Simulation summary

[optB88-vdW//rev-vdW-DF2] the reaction Ti(CH3)2Cp2* + H* → Ti(CH3)Cp2* + CH4* on Si-terminated C54-TiSi2(111) precovered with 13.2 H per nm², 1.82 nm² cell (remark: the same calculation in rev-vdW-DF2 missed its lab check on clean surfaces' barriers; the surface itself rearranges; the layer rearranges into a lower form than its reference; the layer has a lower arrangement that the search missed; the search may have missed a lower arrangement of the layer; may include a further rebuilding of the surface; only an estimate, as no saddle converged): reaction barrier referenced to the separately adsorbed reactants = 1.19 eV
[ωB97M-V//ωB97X-D3(BJ)] the gas-phase abstraction Ru(MeCp)2 + OH → Ru(cyclo[C(CH2)CHCHCHCH])(MeCp) + H2O: Eckart transmission coefficient for the highest-energy transition state at 100 °C = 1, Eckart transmission coefficient for the highest-energy transition state at 200 °C = 1, Eckart transmission coefficient for the highest-energy transition state at 300 °C = 1, Eckart transmission coefficient for the highest-energy transition state at 400 °C = 1
[r2SCAN on r2SCAN+rVV10 geometries] adsorbate-free Cu(111), adsorbed product of the step Co(C5H5)(CO)* → Co(C5H5)* + CO* (earlier: CoCp(CO)2 dissociates at its bond to CO), coverage 1.14 per nm² (remark: may be in another magnetic state; the product may have lower forms): post-adsorption work function φ = 4.55 eV
[r2SCAN+rVV10] isolated Co adatom on graphene under 1.5% biaxial tensile strain (remark: this method missed its lab check on metal adatoms; functionals disagree on its spin): energy of adsorption from the free atom (negative for stable adsorption) = -0.919 eV
[HSE06 ΔSCF on r2SCAN+rVV10 geometries] adsorbate-free In2O3(111) in the bixbyite structure, Cl atom (in Cl3Zr; bonded to Zr) of reacted ZrCl4 (split into Cl3Zr (on In and O) and Cl (on In)), coverage 0.56 per nm² (remark: not checked against measurements; other products may be lower): Cl 2p3/2 BE shift (reference: Cl attached to Zr in ZrCl4 vapor) = -2.40 eV
[HSE06 hybrid DFT] BN (F-43m), W interstitial (W_i), neutral (remark: from a small supercell, whose images affect the defect strongly): W self-force constant along the softest principal axis = 72.5 eV/Å², intermediate principal value of the onsite force-constant tensor Φ_ii of the tungsten atom = 76.5 eV/Å², on-site IFC of W (stiffest axis) = 85.9 eV/Å²
[LAK on r2SCAN geometries] amorphous gallium-zinc oxide (1:1 Ga:Zn), Zn atom (bonded to 4 O; 3.91 Å from the defect) at interstitial H (charge -1; as H on metal; nearest metals Zn at 1.6 Å, Zn at 1.6 Å, Ga at 2.7 Å, Ga at 3.0 Å and Ga at 3.4 Å) (remark: such values missed their lab check; a learned potential made the glass; usually not the lowest form at this charge; includes a lasting rearrangement of the glass): QCC C_Q for Zn-67 = 12.6 MHz
[DD-r2SCAN] monoclinic HfO2, vacancy–C complex (V_O–C_O), on the O site with 4 Hf neighbours at a mean 2.20 Å and the O site with 4 Hf neighbours at a mean 2.20 Å, net spin 1 μB at charge -1 and 0 μB at charge -2, in a metastable form at charge -1 (remark: the host also self-traps holes; such values missed their lab check): vertical luminescence energy for valence-band hole capture, initial defect charge -2 = 3.98 eV, vertical valence-band-to-defect transition energy, initial charge -1 = 5.80 eV